DFT results

rutile hafnium(IV) oxide
functional: B3LYP
enthalpy of formation: -3.8 eV atom⁻¹
experiment: HfO2 (phase not stated): formation enthalpy = -273.6 kcal/mol (298.15 K, combustion calorimetry)

CdI2-type hafnium(IV) telluride
functional: r2SCAN meta-GGA
enthalpy of formation: -1.0 eV atom⁻¹

orthorhombic Bi$_{3}$FeO$_{6}$ (space group Cmc2$_{1}$)
functional: HSE06 hybrid DFT
calculated lowest direct bandgap: 3.44 eV

tetragonal YRh$_{3}$Sb (space group I4mm), (112)-oriented surface
functional: the study of adsorption in HSE06 (starting from r2SCAN's structures)
remark: on one of two sides that nearly tie
E$_{ads}$(H) from HSE06: -0.934 eV

rhombohedral CdAl$_{2}$O$_{4}$ (cadmium aluminum oxide) (space group R$\bar{3}$)
functional: r2SCAN meta-GGA
net spin moment: 0.0 Bohr magnetons per atom

orthorhombic KSi$_{3}$As$_{3}$ (space group Pbam)
functional: r2SCAN meta-GGA
V/N: 26 Å3/atom

orthorhombic CsNaTiO$_{3}$ (space group Cmcm)
functional: HSE06 hybrid DFT
calculated E$_{g}$: 5.2 eV

monoclinic Hf$_{4}$Rh$_{5}$Ir (space group C2/m)
functional: r2SCAN meta-GGA
DFT-r2SCAN adsorption energy of atomic hydrogen: -0.889 eV

BaLaMgRuO6 (space group R3)
functional: r2SCAN meta-GGA
net spin moment: 0.0 Bohr magnetons per atom

tetragonal Ca$_{47}$VSn$_{16}$O$_{16}$ (space group I4/mmm)
functional: r2SCAN meta-GGA
remark: the magnetic order is undecided
net spin moment: 0.0 Bohr magnetons per atom

cubic CaHg$_{3}$Sn (space group Pm$\bar{3}$m), (211)-oriented surface
functional: r2SCAN meta-GGA
surface energy per unit area: 0.4 J m-2

tetragonal HfNbSn (space group I4/mmm), face: (1 1 2)
functional: r2SCAN meta-GGA
surface energy of the most stable (112) termination: 1.51 J m-2
work function Φ of the (112) surface (lowest-energy termination): 4.31 eV